- Co3B2O6 [Pnnm], indium substitutional on cobalt (site 2 of 2), 1/12 substitution: HSE06 (remark: not the ground state; doubtful: the cell isn't fully relaxed) theoretical widest gap near the Fermi level 2.906 eV, theoretical gap between filled and empty levels 0.097 eV, net spin moment of the cell 32 μB, largest spin moment on one atom 2.710 μB
- ordered AlP0.75As0.25 [Amm2], neutral phosphorus interstitial, 32-site supercell: HSE06 theoretical widest gap near the Fermi level 0.511 eV, theoretical gap between filled and empty levels 0.000 eV